First-principles data

* (021) Eu₃GaO surface in No. 11: r2SCAN meta-GGA E_vac − EF 2.68 eV